First-principles data

BiSbP2Te6 [Cm, monoclinic], biaxially strained by -1.5% in the (100) plane | r2SCAN+D3(BJ) | energy relative to the unstrained cell 3.232 meV/atom | mean in-plane stress, positive in tension -1.123 GPa
BaZrN2 [R-3m, rhombohedral], biaxially strained by -0.8% in the (10-10) plane | DFT-r2SCAN | energy relative to the unstrained cell 2.380 meV/atom | mean in-plane stress, positive in tension -2.813 GPa
CdI2-type HfS2, under uniaxial strain of -1% in the [0001] direction | CHGNet 0.3.0+D3(BJ) (machine-learned potential) | energy relative to the unstrained cell 0.171 meV/atom | uniaxial stress, positive in tension -0.259 GPa
Li14Mn2O9 [P-3, trigonal], biaxially strained by +2% in the (0001) plane | rigid-ion Morse (force field) | energy relative to the unstrained cell 3.368 meV/atom | mean in-plane stress, positive in tension 2.741 GPa